DFT (PBEsol) run on MgNi₃S₄ (P-43m, cubic), applied [001]–[110] shear of +1.5% finished: mean density of states in a window of roughly ±0.2 eV centred on EF = 0.812 states/eV per atom, strain energy = 0.251 meV per atom, τ_shear = 0.325 GPa
DFT (PBEsol) run on AuCd₂GaTe₄ (I-42m, tetragonal) finished: incompressibility = 47 GPa
r2SCAN meta-GGA run on V₈Pd (I4/mmm, tetragonal), pressure: 3 GPa finished: minimum optical phonon frequency ω_min at the Γ point (imaginary modes negative) = 147.8 cm-1
PET-OMat-S (machine-learned potential) run on Fe₈Co₂GaSn (I4/mmm, tetragonal) (remark: without LO-TO splitting) finished: highest-frequency Γ mode without LO–TO splitting = 283 cm-1
mBEEF run on BaAu₂GaGe (I-4m2, tetragonal), biaxially strained by -2.25% in the (110) plane, cell otherwise fixed finished: mean density of states in a window of roughly ±0.2 eV centred on EF = 0.412 states/eV per atom, strain energy = 9.725 meV per atom, avg. in-plane stress (+ = tension) = -3.682 GPa
HSE06+D3 run on TaS₂IBr (P-1, triclinic) finished: theoretical Eg = 2.39 eV
r2SCAN meta-GGA run on TlCu₃Se₂ (C2/m, monoclinic) finished: V/N = 19.7 Å³ per atom
rVV10 run on Hf3S2Se3Te (P3m1), -1.6% biaxial strain in the (0001) plane finished: mean density of states in a window of roughly ±0.2 eV centred on EF = 0.196 states/eV per atom, strain energy = 4.631 meV per atom, avg. in-plane stress (+ = tension) = -1.853 GPa